HSE06@PBE predicts that Cd3STeSe in Pmm2 (2 + 2 superlattice) has a calculated VBM–CBM gap of 1.22 eV.